| crystal | space group | method | mean distance from the Ba site to its 9 nearest neighbours [Å] |
|---|---|---|---|
| BaAs<sub>2</sub> | P2<sub>1</sub>/m | PBEsol | 3.360 |